First-principles data

Crystal & Space group & Theory & Result \\
\hline
AlRu$_{2}$Zr & P4/mmm, #123 & r2SCAN meta-GGA & interband ε$_{2}$ at 3 eV 20; interband ε$_{2}$ at 5 eV 13 \\
AcLaSb$_{4}$Th$_{2}$ & P2/m, #10 & r2SCAN+rVV10 & interband ε$_{2}$ at 3 eV 13; interband ε$_{2}$ at 5 eV 9.5 \\
HfNZr$_{2}$ & Immm, #71 & r2SCAN meta-GGA & interband ε$_{2}$ at 0.5 eV 22; interband ε$_{2}$ at 0.75 eV 23; interband ε$_{2}$ at 1 eV 30; interband ε$_{2}$ at 1.25 eV 31; interband ε$_{2}$ at 1.5 eV 25; interband ε$_{2}$ at 2 eV 21 \\
AsGa$_{2}$Ti$_{5}$ & Amm2, #38 & r2SCAN meta-GGA & interband ε$_{2}$ at 0.5 eV 50; interband ε$_{2}$ at 0.75 eV 38; interband ε$_{2}$ at 1 eV 32; interband ε$_{2}$ at 1.25 eV 31; interband ε$_{2}$ at 1.5 eV 32; interband ε$_{2}$ at 2 eV 21 \\